Computed values

* rhombohedral Co2 Nb1 Sb2 Sc1 (No. 160), Ti_Sc, sublattice concentration 1/4: MACE-MPA-0 (machine-learned potential) substitution energy 0.41 eV
* tetragonal Ba2 Ir1 O4 (No. 139), (001)-oriented surface, d_slab = 6.5 Å: LDA surface energy 0.58 J/m2
* NaCl-type thallium monoiodide, (001)-oriented surface, d_slab = 14.2 Å: revPBE surface energy 0.02 J/m2
* aluminium arsenide, (110)-oriented surface, d_slab = 12.2 Å: rSCAN ionization potential 5.66 eV [observed: AlAs (F-43m): ionisation energy = 6 eV]